Computed values

Calculations on Mg₂HfTiO₆ (space group R3) (ε = +1.5% along [0001], all other strain components zero) with r2SCAN yield a lowest optical phonon frequency at Γ (imaginary shown as negative) of 188.5 1/cm, an average electronic part of the relative permittivity of 4.319, a direction-averaged n(0) of 2.078 and a refractive index difference ne − no of -0.043.

Calculations on SrBi₂O₆ (space group P3̄1m) (+4.5% equibiaxial strain in (101̄0)) with vdW-DF-cx yield a lowest optical phonon frequency at Γ (imaginary shown as negative) of 72.52 1/cm.

With MACE-MPA-0 (machine-learned potential), we obtain for Ti₃In (space group I4/mmm) (uniaxial [001] strain of +1%) a lowest optical phonon frequency at Γ (imaginary shown as negative) of 123.1 1/cm.

With r2SCAN, we obtain for C40 TiSi2 (space group P6222) a lowest optical phonon frequency at Γ (imaginary shown as negative) of 148.8 1/cm.